Computed values

Cr8O21 (P1, No. 1); r²SCAN+U; bulk modulus B0: 27 GPa